DFT results

compound  space group  case  method  substitutional energy [eV]
TaPd6Al  P4/mmm  In substituting for Pd (next to 4 Al and 8 Pd), 1 in 24  DFT-r2SCAN  0.9